Simulation summary

Formula & Space group & Functional & Lowest optical phonon frequency at Γ (imaginary shown as negative) [cm⁻¹] \\
\hline
spinel CdAl$_{2}$S$_{4}$ & - & PET-OMat-S (machine-learned potential) & 83.90 \\
ordered InAs$_{0.25}$Sb$_{0.75}$ & P-43m, no. 215 & DFT-PBEsol & 38.56 \\